## Ge4Ni3Pt in Pm, #6
MACE-MPA-0 (machine-learned potential) results
lowest ω_opt(Γ) (< 0 if imaginary): 74.61 cm⁻¹

## Fe4MnNiPd2 in P4/mmm, #123
MACE-MPA-0 (machine-learned potential) results
lowest ω_opt(Γ) (< 0 if imaginary): 104.8 cm⁻¹

## Se4SrY2 in P2/m, #10
DFT (PBEsol) results
lowest ω_opt(Γ) (< 0 if imaginary): 60.70 cm⁻¹

## AlB2-type tungsten diboride
PET-OMat-S (machine-learned potential) results
lowest ω_opt(Γ) (< 0 if imaginary): 224.6 cm⁻¹

## Cd3Ga2Sr in P6/mmm, #191
PET-OMat-S (machine-learned potential) results
remark: doubtful: it relaxed to a cell whose proportions differ from the given one's by over 8%
lowest ω_opt(Γ) (< 0 if imaginary): 16.63 cm⁻¹

## Se2SnZn in P3m1, #156
PET-OMAD-S+D3(BJ) (machine-learned potential) results
lowest ω_opt(Γ) (< 0 if imaginary): 22.96 cm⁻¹

## ordered LaTa0.5Nb0.5O4 in C2, #5
DFT (PBEsol) results
lowest ω_opt(Γ) (< 0 if imaginary): 108.5 cm⁻¹

## La3Mg4Y in P4/mmm, #123
DFT (PBEsol) results
lowest ω_opt(Γ) (< 0 if imaginary): 59.97 cm⁻¹

## LaS4V in I4_1/a, #88
DFT (PBEsol) results
lowest ω_opt(Γ) (< 0 if imaginary): 28.23 cm⁻¹

## SbScO3 in R3m
MACE-MPA-0 (machine-learned potential) results
lowest ω_opt(Γ) (< 0 if imaginary): 182.2 cm⁻¹

## antiperovskite Ba3OSn in Pm-3m, #221, ε = +3% along [001], all other strain components zero
r2SCAN meta-GGA results
remark: doubtful: differences from other cells or methods may come from unequal k-meshes, smearings or other settings
lowest ω_opt(Γ) (< 0 if imaginary): 39.04 cm⁻¹

## AsITe in P2_1/m, #11
rev-vdW-DF2 results
lowest ω_opt(Γ) (< 0 if imaginary): 53.83 cm⁻¹

## Be2Ca3Cu2P4 in P-3m1, #164
PET-OMAD-S (machine-learned potential) results
lowest ω_opt(Γ) (< 0 if imaginary): 71.19 cm⁻¹

## C23H11F5O2S2 in P-1, #2, external pressure of 1.5 GPa
r2SCAN+D3(BJ) results
remark: doubtful: the cell isn't fully relaxed
lowest ω_opt(Γ) (< 0 if imaginary): 36.09 cm⁻¹

## AsAuC2Mn4 in P-6m2, #187
PET-OMat-S (machine-learned potential) results
lowest ω_opt(Γ) (< 0 if imaginary): 57.36 cm⁻¹

## O4PRb2Tl in Imm2, #44
MACE-MPA-0 (machine-learned potential) results
lowest ω_opt(Γ) (< 0 if imaginary): 18.15 cm⁻¹